| Formula | Symmetry | Case | Theory | Remark | Result |
|---|---|---|---|---|---|
| amorphous SiO2 with 4.1 OH per nm² | - | O atom (in a molecule with no bond to the surface; bonded to H and C; donating an H bond to O) of intact adsorbed HCOOH, coverage 0.69 per nm² | r²SCAN on r²SCAN+rVV10 geometries | one small patch, and a learned potential made the glass; the surface is metastable, as it has a lower form | ground-state QTAIM charge of O -1.23 e; final-state Bader charge of O, including the core-hole charge -0.73 e; change in adsorbate Bader electron population from the ground state to the core-hole state (overestimates electron transfer) 0.11 |
| hydroxylated monoclinic HfO2(-111), with 2.3 terminal OH and 2.3 bridging OH per nm² | - | O atom (in C2F3O2; bonded to C, and to Hf of the surface; one of 2 alike) of reacted CF3COOH (split into C2F3O2 (on Hf) and H (on O)), coverage 0.76 per nm² | r²SCAN on r²SCAN+rVV10 geometries | other products may be lower | ground-state QTAIM charge of O -1.24 e; final-state Bader charge of O, including the core-hole charge -0.72 e; change in adsorbate Bader electron population from the ground state to the core-hole state (overestimates electron transfer) 0.19 |
| OH-terminated m-ZrO2(-111) (4.5 bridging OH nm⁻²) | - | surface O atom (bonded to 2 H and Zr; donating an H bond to O; 0.9 Å above the adsorbate-free surface's top heavy atom) beside reacted MeSO3H (split into CH3O3S (on Zr) and H (on O)), surface coverage 0.75 nm⁻² | r²SCAN on r²SCAN+rVV10 geometries | other products may be lower | ground-state QTAIM charge of O -1.33 e; final-state Bader charge of O, including the core-hole charge -1.02 e |
| hydroxyl-terminated wurtzite ZnO(0001) with bridging OH at a surface density of 5.6 nm⁻² | - | surface O atom (bonded to Zn, and to Hf of the adsorbate; accepting an H bond from O; 0.5 Å above the adsorbate-free surface's top heavy atom) beside the adsorbed product of the step O-H* + Hf(NMe2)4 → O-Hf(NMe2)3* + HNMe2, surface coverage 0.92 nm⁻² | r²SCAN on r²SCAN+rVV10 geometries | the slab has an unscreened polarization field; the product may have lower forms | ground-state QTAIM charge of O -1.22 e; final-state Bader charge of O, including the core-hole charge -0.74 e |
| rutile SnO2 | P42/mnm | In on Sn's site, charge -1 | r²SCAN | - | O Bader charge averaged over 6 atoms located 2.1 Å from the center of the defect -1.29 e; Sn Bader charge averaged over 2 atoms located 3.2 Å from the center of the defect 2.58 e; O Bader charge averaged over 4 atoms located 3.6 Å from the center of the defect -1.29 e; Sn Bader charge averaged over 3 atoms located 3.7 Å from the center of the defect 2.57 e |
| a-Al2O3 (7.2 OH/nm²) | - | surface O atom (bonded to H and Al, and to B of the adsorbate; 0.2 Å below the adsorbate-free surface's top heavy atom) beside intact adsorbed BF3, surface coverage 0.90 nm⁻² | r²SCAN on r²SCAN+rVV10 geometries | one small patch, and a learned potential made the glass; the surface is metastable, as it has a lower form; a bond of the surface opens | ground-state QTAIM charge of O -1.48 e; final-state Bader charge of O, including the core-hole charge -0.88 e |
| GaInO4Zn | P2/m | P_O, ordered Ga/Zn rows, defect charge +1, site: O, nearest neighbors: 2 × Ga at 1.90 Å, 2 × Zn at 1.99–2.34 Å | r²SCAN | - | Bader partial charge q on one oxygen atom lying 4.8 Å from the defect center -1.26 e |
| hexagonal La2O3 | P-3m1 | vacancy of La next to interstitial H, charge -2 | r²SCAN | - | Bader partial charge q on one oxygen atom lying 3.6 Å from the defect center -1.42 e; Bader partial charge q on one lanthanum atom lying 3.6 Å from the defect center 2.09 e; Bader partial charge q on one oxygen atom lying 3.8 Å from the defect center -1.37 e; Bader partial charge q on one lanthanum atom lying 4.0 Å from the defect center 2.10 e; O Bader charge averaged over 2 atoms located 4.1 Å from the center of the defect -1.37 e; Bader partial charge q on one lanthanum atom lying 5.4 Å from the defect center 2.07 e |